First-principles data

HfTiN₂ [P4/mmm, No. 123], constrained to the HfZrN₂ lattice by DFT (PBE) → DOS within ~0.2 eV of EF 0.472 states/eV per atom, mean Fermi speed 6.554 10⁵ m/s
GeBi₂Te₄ [R3m, No. 160] by DFT-LDA → enthalpy of formation -0.1 eV atom⁻¹ [experiment: GeBi2Te4 (R-3m): formation enthalpy = -114 kJ/mol, or -0.169 eV/atom]
CdHgSe₂ [P4̄m2, No. 115] by PET-OMAD-S (machine-learned potential) → average volume per atom 28 A^3/atom
K2BaMgP2O8 [P-3m1] by HSE06@PBE → theoretical lowest direct band-gap energy E_dir 7.488 eV
Pb4C3Ge [Amm2] by DFT (PBEsol) → DOS within ~0.2 eV of EF 0.194 states/eV per atom
BaSrCl₄ [P4/mmm, No. 123] by DFT (PBEsol) → G_VRH 13.48 GPa, modulus of elasticity (Hill average) 35.91 GPa, c11 52.61 GPa, c12 31.13 GPa, c13 22.09 GPa
Cr₂GaAs [P2₁, No. 4], [100]–[010] shear strain: +6.75% by DFT (PBEsol) → nearest-neighbor distance averaged over all atoms 2.386 Å, shortest center-to-vertex distance in the Ga coordination polyhedron 2.412 Å, first-shell Ga bond distance (max.) 3.041 Å
AuCuI₂ [P3m1, No. 156] by WC → theoretical bandgap 0.5 eV